Calculated properties

Calculations on the gas-phase dissociation CH2(SiMe3)2⁺ → (CH3)3SiCH2Si(CH2)(CH3)2 + H⁺ (parent molecule: bis(trimethylsilyl)methane) with ωB97M-V//ωB97X-D3(BJ) (remark: not checked against measurements) yield a 0 K dissociation energy of 9.02 eV.